{"compound": "BiNb5", "space_group": "Cmmm, no. 65", "system": "(1 0 0)-oriented surface, d_slab = 6.9 Å", "method": "r2SCAN+SOC", "remark": "doubtful: it includes the strain energy of another functional's geometry", "surface energy γ [J m⁻²]": 1.85}
{"compound": "CNSTl", "space_group": "Pbcm, no. 57", "system": "(0 1 0)-oriented surface, d_slab = 6.7 Å", "method": "DFT-PBEsol", "surface energy γ [J m⁻²]": 0.14}
{"compound": "CaGa3Mg", "space_group": "I-4m2, no. 119", "system": "(1 0 0)-oriented surface, d_slab = 8.5 Å", "method": "MACE-MPA-0 (machine-learned potential)", "surface energy γ [J m⁻²]": 0.75}
{"compound": "AuIrTi4", "space_group": "P4/mmm, no. 123", "system": "(1 1 0)-oriented surface, d_slab = 6.4 Å", "method": "hybrid DFT (HSE06)", "remark": "doubtful: it includes the strain energy of another functional's geometry", "surface energy γ [J m⁻²]": 2.24}